Calculated properties

With DFT-r2SCAN, we obtain for Mg5Ga4Bi [P4/mmm] a number of electrons in occupied 6p states per Bi atom of 3.8 and a Bi 6p-band center vs. E_F (occupied states) of -3.15 eV. With r2SCAN+rVV10, we obtain for AcPdScTe3 [P21/m] a number of electrons in occupied 4d states per Pd atom of 9.4, a Pd 4d-band center vs. E_F (occupied states) of -2.54 eV, a number of electrons in occupied 3d states per Sc atom of 1.8, a Sc 3d-band center vs. E_F (occupied states) of -2.79 eV, a number of electrons in occupied 6d states per Ac atom of 2.1 and a number of electrons in occupied 5f states per Ac atom of 0.5. Calculations on lutetium cobaltite perovskite with r2SCAN+U yield a number of electrons in occupied 2p states per O atom of 5.0 and a barycentre of the filled part of the O 2p band referenced to the valence band edge E_v of -2.79 eV. Calculations on MgRh2Ge2 [P21/m] with DFT-r2SCAN yield a number of electrons in occupied 4d states per Rh atom of 8.5, a Rh 4d-band center vs. E_F (occupied states) of -3.09 eV, a number of electrons in occupied 4s states per Ge atom of 1.4, a Ge 4s-band center vs. E_F (occupied states) of -9.56 eV, a number of electrons in occupied 4p states per Ge atom of 2.8 and a Ge 4p-band center vs. E_F (occupied states) of -4.23 eV. With DFT-r2SCAN, we obtain for La2MgPd3P4 [P-4m2] a number of electrons in occupied 3p states per P atom of 3.8 and a P 3p-band center vs. E_F (occupied states) of -3.96 eV. With DFT-r2SCAN, we obtain for CrMnIrAl [F-43m] a number of electrons in occupied 3p states per Al atom of 2.5 and an Al 3p-band center vs. E_F (occupied states) of -3.86 eV. With r2SCAN+U, we obtain for RbFeIrO6 [C2] a number of electrons in occupied 4p states per Rb atom of 6.0, a barycentre of the filled part of the Rb 4p band referenced to the valence band edge E_v of -8.81 eV, a number of electrons in occupied 3d states per Fe atom of 5.6, a barycentre of the filled part of the Fe 3d band referenced to the valence band edge E_v of -5.60 eV, a number of electrons in occupied 5d states per Ir atom of 5.8 and a barycentre of the filled part of the Ir 5d band referenced to the valence band edge E_v of -5.69 eV. Calculations on Cs2CuAmBr6 [Fm-3m] with r2SCAN+rVV10 yield a number of electrons in occupied 5p states per Cs atom of 6.0, a Cs 5p-band center vs. E_F (occupied states) of -8.28 eV, a number of electrons in occupied 3d states per Cu atom of 9.7, a Cu 3d-band center vs. E_F (occupied states) of -1.41 eV, a number of electrons in occupied 6d states per Am atom of 1.9 and a number of electrons in occupied 5f states per Am atom of 6.5.